| compound | symmetry | method | remark | result |
|---|---|---|---|---|
| B4HN5Na2 | Pnma, #62 | PBEsol | - | crystal density 2.01 g/cm^3 |
| RhS14Ti3V4 | P3, #143 | r2SCAN | - | bulk elastic modulus 60 GPa |
| Al17N3O21(010) | Cm, #8 | r2SCAN+rVV10 | - | specific surface energy 2.4 J/m2 |
| Al3Gd2N2O10Si2Y | I41/a, #88 | r2SCAN | - | theoretical band gap 3.6 eV |
| MnIn15Te7Se16Br | Cm | r2SCAN+rVV10 | - | bulk elastic modulus 18 GPa |
| CdGa2GeN4 | I-42m, #121 | r2SCAN | - | r2SCAN electronic dielectric constant 6.01 |
| BaIrLaO3ScSi(001) | P4/nmm, #129 | r2SCAN | - | work function φ 1.7 eV |
| F6Li2V | P2/m, #10 | r2SCAN+rVV10 | the magnetic order is undecided | maximum local magnetic moment 0.78 Bohr magnetons; saturation magnetic polarisation J_s 0.12 T; energy change from FM to the most stable non-FM ordering 0.1 meV per magnetic atom |